Computed values

Q: What does r2SCAN meta-GGA give for La substituting for Sr in Cs2SrMgBr6 in Fm-3m (14.3% La)?
A: The a is 11.32 angstrom, the doped-site bond distance d_avg, averaged over the 6 nearest neighbours is 3.007 angstrom and the per-atom volume change ΔV/V0 is 0.127 %.

Task: estimate the r2SCAN meta-GGA result for a Rh_Al center in chalcopyrite silver aluminium sulfide (substitution level 1/8).
Answer: a 5.710 angstrom, lattice constant c 10.43 angstrom, doped-site bond distance d_avg, averaged over the 4 nearest neighbours 2.312 angstrom and per-atom volume change ΔV/V0 0.094 %

Task: estimate the r2SCAN meta-GGA result for AgPd2Ca2 in #12.
Answer: a 9.548 angstrom, b-axis lattice constant 5.767 angstrom and lattice constant c 4.487 angstrom

Q: What does r2SCAN meta-GGA give for a Zn_Pt center in PtIr2 in #63 (substitution level 1/12)?
A: The a is 3.861 angstrom, the b-axis lattice constant is 11.65 angstrom, the lattice constant c is 3.869 angstrom, the doped-site bond distance d_avg, averaged over the 12 nearest neighbours is 2.721 angstrom and the per-atom volume change ΔV/V0 is -0.329 %.

Q: What does r2SCAN meta-GGA give for a Nb_Ti center in TiHf2GeO8 in #47 (substitution level 1/4)?
A: The a is 3.085 angstrom, the b-axis lattice constant is 6.590 angstrom, the lattice constant c is 6.692 angstrom, the doped-site bond distance d_avg, averaged over the 6 nearest neighbours is 1.987 angstrom and the per-atom volume change ΔV/V0 is 1.062 %.

Q: What does r2SCAN meta-GGA give for Pd5PtAs in #123?
A: The a is 3.953 angstrom and the lattice constant c is 7.008 angstrom.

Task: estimate the r2SCAN meta-GGA result for Ga3Co2Sc in #63.
Answer: a 8.686 angstrom, b-axis lattice constant 7.673 angstrom, lattice constant c 5.232 angstrom, ρ 7.085 g/cc, ⟨dNN⟩ 2.433 angstrom and average distance between Sc and its 15 nearest neighbours 3.029 angstrom

Task: estimate the HSE06 hybrid DFT result for Bi2UO6 in #164.
Answer: a 3.866 angstrom, lattice constant c 9.544 angstrom, ρ 10.11 g/cc, ⟨dNN⟩ 2.176 angstrom and shortest interatomic contact 1.994 angstrom